Simulation summary

| crystal | space group | case | experiment | functional | remark | theoretical E_gap [eV] |
|---|---|---|---|---|---|---|
| MoB | I41/amd | +1.6% biaxial strain in the (100) plane | unstrained MoB (α, I41/amd): band gap 0 eV (metallic, no gap) | OFR2 | - | 0.0 |
| LiLuC2O6 | R-3 | +1.6% [0001] uniaxial strain | - | HSE06 | - | 6.6 |
| NbZr5N6 | P4/mmm | - | - | LDA | - | 0.0 |
| BaSrW2O8 | I-4 | - | - | HSE06 | - | 6.2 |
| Cs3AuC4N4 | R3c | - | - | AM05 | - | 4.2 |
| CaCoOS | Cmc21 | - | - | r²SCAN+rVV10 | - | 1.2 |
| Hg4SSe2Te | Pmm2 | - | - | PBE0 | doubtful: the k-points may have missed a band edge, or a crossing of bands | 0.2 |
| CdAgPt2In2 | P-4m2 | - | - | HSE06 | - | 0.0 |
| Al2PAs | Pmc21 | +0.5% [100] uniaxial strain | - | mBEEF | - | 2.3 |
| TiNiPt5 | P4/mmm | - | - | HSE12 | - | 0.0 |
| MgScPtAu | F-43m | lattice parameters set to MgScPtCu values | - | HSE06 | - | 0.0 |
| Cs2MoOI5 | I4mm | - | - | PBEsol+U | not the ground state | 1.3 |